Computed values

compound	space group	case	functional	remark	result
chalcopyrite ZnSnSb2	-	vanadium substituting for Sn, 1 of 8 replaced	r2SCAN meta-GGA	-	average distance from the dopant site to its 4 nearest neighbors 2.686 Å; relative change in volume per atom -1.299 %
SrCu3O4	Pm-3n	Sb_Cu, 1 of 12 replaced	r2SCAN meta-GGA	doubtful	average distance from the dopant site to its 4 nearest neighbors 2.154 Å
α-Mg3N2	-	Pt_Mg, 1 of 24 replaced	HSE06 hybrid DFT	doubtful: the result may have an error that comes from the set-up or the analysis	average distance from the dopant site to its 4 nearest neighbors 2.221 Å
rhombohedral Al4C3	-	Ir_Al (4-fold site), 1 of 36 replaced	HSE06 hybrid DFT	doubtful: a label or description may not fit the structure that was computed	average distance from the dopant site to its 4 nearest neighbors 2.121 Å
chalcopyrite CuGaS2	I-42d	Re substituting for Ga, 1 in 8	r2SCAN meta-GGA	doubtful: two programs disagree under PBEsol	average distance from the dopant site to its 4 nearest neighbors 2.276 Å; relative change in volume per atom -0.057 %
AuIn2	Fm-3m	Ru_In, 25% Ru doping	r2SCAN meta-GGA	-	average distance from the dopant site to its 4 nearest neighbors 2.743 Å; relative change in volume per atom -8.551 %
CaGeO3 wollastonite	P-1	Bi_Ge (site 2 of 3), 1 of 6 replaced	HSE06 hybrid DFT	-	average distance from the dopant site to its 4 nearest neighbors 2.118 Å; relative change in volume per atom 0.301 %
CuBC4N4	P-43m	Rh_Cu, 1 of 4 replaced	r2SCAN meta-GGA	-	average distance from the dopant site to its 4 nearest neighbors 1.952 Å; relative change in volume per atom -3.028 %
Ba2Pd4ZnAs3	P-4m2	Pt_Pd (site 2 of 3), 1 of 16 replaced	r2SCAN meta-GGA	doubtful: the cells may differ in a second way, such as a distortion that only some of them made, so their differences needn't come from the stated change	average distance from the dopant site to its 4 nearest neighbors 2.567 Å
Te2Br	Pnma	I_Te (site 1 of 4), 1 of 32 replaced	r2SCAN+D3(BJ)	doubtful: the cell, or its vacuum, may be too small for this result	average distance from the dopant site to its 4 nearest neighbors 3.233 Å
Al7N4P3	Cm	O_P (site 3 of 3), 1 of 6 replaced	r2SCAN meta-GGA	doubtful: a label or description may not fit the structure that was computed	average distance from the dopant site to its 4 nearest neighbors 2.130 Å
Cs2H2Hg3OI8	P1	Ga substituting for Hg (4-fold site), 1 in 6	r2SCAN meta-GGA	-	average distance from the dopant site to its 4 nearest neighbors 2.585 Å